Calculated properties

According to HSE06 hybrid DFT, the silicon atom hopping along the O-Si⁴⁺-O linkage at a rough interface between Si(001) and SiO$_{2}$ (around site 8, Si-O-Si bond angles of 128° and 133°) has a formation energy relative to the atom in crystalline Si of 2.67 eV.